DFT results

| formula | space group | method | calculated bandgap energy [eV] |
|---|---|---|---|
| LuZnFeO4 | R3m | HSE06 | 3.17 |